Calculated properties

## the reaction Hhfac* → hfac* + H* on Al/Cu-terminated θ-CuAl2(101), Hhfac: hexafluoroacetylacetone (enol), hfac: hexafluoroacetylacetonate
harmonic transition-state theory on optB88-vdW//rev-vdW-DF2 results
remark: the same calculation in rev-vdW-DF2 missed its lab check on barriers; the surface itself rearranges
decadic logarithm of the forward rate coefficient in s⁻¹ at 200 °C: 6.9
decadic logarithm of the forward rate coefficient in s⁻¹ at 300 °C: 7.9
decadic logarithm of the forward rate coefficient in s⁻¹ at 400 °C: 8.6
log10 of the reverse rate coefficient in s⁻¹ per surface site at 300 °C, for unit coverages of the reacting species: 1.7
log10 of the reactive sticking coefficient at 300 °C: 0.0